crystal  space group  case  method  result
BaCd2P2  P-3m1  neutral V_Cd, μ_Cd at the Cd-rich limit  r²SCAN+rVV10  unrelaxed formation energy E_f 2.84 eV; total magnetic moment change ΔM 0.0 μB
Ca2BiO4  Fd-3m  (311) surface, ending in O (out of 4 O) over half a plane of Ca, 3 O (out of 4 O) and Bi  r2SCAN  vertical relaxation of surface oxygen (negative towards the centre of the slab) 0.03 Å